DFT results

Within HSE06, the (111) surface of HfS2 in Fd-3m (ending in half a plane of Hf over 4 S, from the bulk band edges) is found to have a CBM depth below vacuum of 3.64 eV.